First-principles data

Within HSE06, Y_B in zincblende BP (F-43m) is found to have a lower limit of the stable charge states of 0.00 e.
the Mn-doped (10-12)[1-210] symmetric tilt grain boundary in hcp Ru (substitutional at Ru site, 5.84 solute atoms/nm²) was studied in LDA + Landauer transport (remark: the same calculation in r2SCAN missed its lab check on pure metals' clean boundaries; the functionals differ widely on the added resistance; what a magnetic solute adds depends strongly on the functional; the functionals differ on the solute's moment; may not be converged; its magnetic state is unsure), where its RA_↑ equals 0.997 fΩ m² and its spin-down RA product equals 0.997 fΩ m².
Within r2SCAN, a Zn atom (bonded to 5 O; 3.62 Å from the defect) at an O vacancy (charge 0; the missing O was bonded to 3 In and 1 Ga; nearest metals Ga at 1.4 Å, In at 1.9 Å, In at 2.2 Å, In at 2.6 Å and Ga at 3.4 Å) in InGaZnO4 in the amorphous state (remark: not checked against measurements; a learned potential made the glass; with the core hole its sign may differ) is found to have an initial-state zinc 1s core-electron binding energy minus its mean value in the film without defects of 0.07 eV and a Zn 1s BE shift (initial state only, same atom, defective minus pristine) of 0.15 eV.
the gas-phase dissociative electron attachment e⁻ + MeC≡CMe → CH3CC⁻ + CH3 (parent molecule: 2-butyne) was studied in r2SCAN-D4//ωB97X-D3(BJ) (remark: not checked against measurements), where its thermochemical threshold at 0 K equals 2.52 eV.
Within RPBE ΔSCF on r2SCAN+rVV10 geometries, a C atom (bonded to 3 H and N) of intact adsorbed MeNH2 on Cu(111) (clean surface) (adsorbed at a surface density of 1.14 × 10¹⁴ per cm²) (remark: its lab check passed, but had no case like this) is found to have a BE(C 1s) relative to the Fermi edge with single-line experimental calibration of 285.99 eV.
Within r2SCAN + one-dimensional multiphonon theory with HSE06 coupling, the H_i–Al_Hf pair in monoclinic HfO2 (P21/c) (net spin moment: 1 μB for charge -1, 0 μB for charge -2, metastable defect configuration for charge -1) (remark: one charge is never the lowest (negative U); it has rearranged away from the named sites; one vibration describes it poorly; depends on where the coupling is taken; such values missed their lab check badly, and real capture can be far faster) is found to have a direct NMP electron capture cross section, 300 K, charge state -1 of 6.6e-20 cm².
The reaction O-H* + O-SiHCl2* → (O)2SiHCl* + HCl (later ligand exchange; following O-H* + SiHCl3 → O-SiHCl2* + HCl; the grafted Si is bonded to one O of the surface) on amorphous SiO2 surface with an OH density of 4.1 nm⁻² (1.45 nm² supercell) was studied in transition-state theory on ωB97M-V//r2SCAN+rVV10 (remark: r2SCAN+rVV10 missed its lab check on barriers; one patch of a glass that a learned potential made), where its log10 of the rate constant in s⁻¹ at 100 °C equals -2.9, its log10 of the rate constant in s⁻¹ at 200 °C equals 0.1, its log10 of the rate constant in s⁻¹ at 300 °C equals 2.1 and its log10 of the rate constant in s⁻¹ at 400 °C equals 3.5.
Within optB88-vdW//rev-vdW-DF2, Ta((CH3)3CN)(N(CH3)2)3(NH3) adsorbed on N-terminated ε-TaN(10-11) (remark: the same calculation in rev-vdW-DF2 missed its lab check) is found to have a formation energy relative to Ta(s), CH4(g), NH3(g) and H2(g) of 2.95 eV.
the gas-phase dissociation GeH2(vinyl) → GeH2 + C2H3 was studied in PBE0-D3(BJ)//ωB97X-D3(BJ) (remark: not checked against measurements), where its bond dissociation energy at 0 K equals 2.63 eV.
the reaction H2* → 2 H* on Si-terminated CoSi2(111) precovered with 13.5 Si per nm² (supercell area of 1.12 nm²) was studied in harmonic transition-state theory on RPBE//rev-vdW-DF2 (remark: the saddle has no imaginary mode on a rigid slab), where its log₁₀ of the forward rate constant kf (s⁻¹) at 200 °C equals 2.4, its log₁₀ of the forward rate constant kf (s⁻¹) at 300 °C equals 3.7, its log₁₀ of the forward rate constant kf (s⁻¹) at 400 °C equals 4.6, its 300 °C reverse rate constant per site at unit coverages, log10(k/s⁻¹) equals 1.1 and its log10 of the fraction of gas-phase collisions with the surface that lead to reaction at 300 °C equals -8.9.
Se_N in wurtzite GaN (defect charge +1, conc. 1E20 cm-3, w/o free-carrier scattering, directional avg.) was studied in r2SCAN + T-matrix and Boltzmann transport (remark: this method missed its lab check on dopants that give free carriers; the defect's scattering is probably a little low), where its lattice thermal conductivity at room temperature with defect scattering from force-constant changes only equals 156 W m⁻¹ K⁻¹.
Within r2SCAN, Na_Al in wurtzite AlN (P63mc) (minimum-energy configuration at every charge state) (remark: not checked against measurements) is found to have a defect relaxation volume for q = 0 of 9.5 Å³, a slope of the defect formation energy versus biaxial strain in the (001) plane (tensile positive) for charge state 0 of -184 meV/%, a rate of change of the formation energy with uniaxial-stress tensile strain along [100], q = 0, lowest value over orientations of -66 meV/% and a rate of change of the formation energy with uniaxial-stress tensile strain along [100], q = 0, highest value over orientations of -65 meV/%.
CH3C(CH3)NC(CH3)N* → CH3C(CH3)N* + CH3CN* on Co/Si-terminated CoSi(100) was studied in r2SCAN+rVV10//rev-vdW-DF2 (remark: the same calculation in rev-vdW-DF2 missed its lab check; the energy of spin polarization is rev-vdW-DF2's; the slab's lower magnetic state isn't used), where its activation energy from the adsorbed reactant equals 0.61 eV.
Within optB88-vdW//rev-vdW-DF2, Zn(C2H5)2(ads) → Zn(C2H5)(ads) + C2H5(ads) on Ir(111) (remark: the same calculation in rev-vdW-DF2 missed its lab check; it probably has a faster way to split; further bonds break past the saddle) is found to have an activation energy from the adsorbed reactant of 0.01 eV and a transition-state energy referenced to the vapour-phase reactant of -1.80 eV.
Within TASK on r2SCAN+rVV10 geometries, a shorted capacitor of tetragonal (P4mm) PbTiO3 (001) between Pt(001) electrodes (17 cation planes thick, ending in PbO, fcc Pt strained to fit the film, abrupt single-domain model, with Sr in place of all the outermost cations at its top interface, polarized toward the top interface) (remark: not checked against measurements; carriers spilled into the film in r2SCAN+rVV10, so barriers and fields reflect a pinned band edge, not the interface) is found to have a Φn(top interface) − Φn(stoichiometric top interface) of -1.38 eV.
Within harmonic transition-state theory on rev-vdW-DF2, the reaction cyclo[C(CH2CH3)(SiI3)CHCHCHCH]* → (EtCp)* + SiI3* on Si-terminated IrSi(011) (axes b < a < c) (remark: this method missed its lab check on barriers) is found to have a log₁₀ of the forward rate constant kf (s⁻¹) at 200 °C of 3.3, a log₁₀ of the forward rate constant kf (s⁻¹) at 300 °C of 5.3, a log₁₀ of the forward rate constant kf (s⁻¹) at 400 °C of 6.7, a 300 °C reverse rate constant per site at unit coverages, log10(k/s⁻¹) of -8.9 and a log10 of the fraction of gas-phase collisions with the surface that lead to reaction at 300 °C of 0.0.
Within PBEsol on rescaled r2SCAN geometries (VASP), Tl_Ge at the ISF on the (111) plane in cubic Ge (Fd-3m) (defect charge of -1) (remark: not checked against measurements) is found to have a segregation energy at the site closest to the fault plane (negative = bound) of -0.022 eV.
Within PBE0-D3(BJ)//ωB97M-V, the gas-phase reaction In(iPr-fmd)3 + H2O → In(OH)(iPr-fmd)2 + HiPr-fmd (iPr-fmd: N,N'-diisopropylformamidinato) (remark: not checked against measurements; the saddle lies below the separated products; the reactants first form a complex; the barrier from the reactants' complex may be much higher) is found to have an enthalpy of activation at 298 K (one step, relative to separated reactants) of -38.7 kJ/mol.
WCl5 adsorbed on a full inhibitor layer of butanethiol (bound by BuSH → C4H9* + S* + ½ H2; 2.7 per nm²) on bare W(110) (1.48 nm² cell) was studied in transition-state theory on optB88-vdW//r2SCAN+rVV10 (remark: not checked against measurements; it binds more strongly between the inhibitors; the adsorbed precursor is ionized, so this holds only at about one per cell; with estimated vibrations), where its Arrhenius desorption activation energy of the intact molecule at 400 °C equals 1.38 eV, its log10(k_des/s⁻¹) for molecular desorption at 250 °C equals 3.6, its log10(k_des/s⁻¹) for molecular desorption at 400 °C equals 6.6 and its log10(k_des/s⁻¹) for molecular desorption at 550 °C equals 8.5.
the gas-phase reaction Ti(C5Me5)H3 → Ti(C5Me5)H2 + H was studied in ωB97M(2)//PBE0-D3(BJ) (remark: not checked against measurements; a structure keeps a stray imaginary mode), where its ΔH_diss(298 K) of the bond equals 248.7 kJ/mol.
Within HSE06 on r2SCAN geometries, a Ga atom (bonded to 5 O; 3.26 Å from the defect) at an O vacancy (charge 0; the missing O was bonded to 2 In and 1 Ga; nearest metals In at 1.8 Å, In at 2.3 Å, Ga at 3.0 Å, Ga at 3.1 Å and Ga at 3.3 Å) in amorphous In-Ga-O with In:Ga = 1:1 (remark: such values missed their lab check; a learned potential made the glass) is found to have a gallium-71 quadrupolar coupling C_Q of 19.8 MHz.
Within DD-RSH-CAM, As_Si in tetragonal Hf1 O4 Si1 (I41/amd) (remark: this charge state isn't settled) is found to have a nearest-neighbour As–O distance, charge state +1 of 1.65 angstrom, a distance of the As atom from the lattice site, charge +1 of 0.00 angstrom, a nearest-neighbour As–O distance, charge state -1 of 1.79 angstrom, a distance of the As atom from the lattice site, charge -1 of 0.39 angstrom, a nearest-neighbour As–O distance, charge state -3 of 1.87 angstrom and a distance of the As atom from the lattice site, charge -3 of 0.88 angstrom.
an O vacancy with added H near the interface of amorphous Al2O3 on amorphous In3GaZn2O8 (2.6 Å into the amorphous In3GaZn2O8 from interface 1) was studied in TASK (remark: one site in one model; shallow levels aren't counted; the passivant doesn't stay bonded at the defect; includes a wider rearrangement of the stack; its depth differs with its charge), where its equilibrium trap charge state with EF at Ev of a-In3GaZn2O8 equals 3 e and its equilibrium defect charge in the n-type limit, EF = EC of amorphous In3GaZn2O8 equals 1 e.
gaseous ZnEt2(thf) (thf: tetrahydrofuran) was studied in PBE0-D3(BJ), where its magnitude of the dipole moment equals 3.02 D, its HOMO energy level equals -6.09 eV, its calculated HOMO–LUMO gap equals 5.78 eV, its zero-point energy (ZPE) equals 649.6 kJ/mol, its molar entropy under standard conditions of pressure, 298 K equals 508 J/(mol K) and its calculated harmonic wavenumber of the strongest IR absorption band equals 3014 1/cm.